DFT results

Within r2SCAN+rVV10, Rb₂HgCd₂Te₄ (space group Ibam) is found to have a shear modulus of 8 GPa and a Young's modulus of 21 GPa. Within DFT-r2SCAN, a (010)-oriented Mg₂CdZn₂Se₅ surface (space group Imm2) is found to have a surface energy of 0.41 J/m².